A (110)-oriented surface of NbVFe₂ intermetallic in P4/mmm (3.9 Å thick film) was studied in GGA-PBEsol (remark: doubtful), where its surface energy per unit area equals 2.76 J m⁻². Within r²SCAN, In3Ga2SbAs4 in Cm is found to have a unit cell dimension a of 14.15 angstrom, a cell parameter along the b axis of 4.250 angstrom, a lattice parameter c of 10.43 angstrom, a calculated density of 5.513 g cm⁻³, a nearest-neighbor distance averaged over all atoms of 2.541 angstrom and a β (conventional cell) of 119.6 degrees.